1. HgB4O7 (Pmn21): r2SCAN meta-GGA calculated widest gap near the Fermi level 4.441 eV, calculated gap between filled and empty levels 2.390 eV
2. Se (P3121): HSE12 calculated widest gap near the Fermi level 1.392 eV, calculated gap between filled and empty levels 1.392 eV; vs expt.: band gap = 1.8 eV (298 K)
3. In7GaSe6S2 (P3m1), Pb substituting for In (site 2 of 7), 1 in 21: HSE06+D3(BJ) (remark: doubtful) calculated widest gap near the Fermi level 0.389 eV
4. In2GaP2As (Pm): revM06 calculated widest gap near the Fermi level 2.577 eV, calculated gap between filled and empty levels 2.577 eV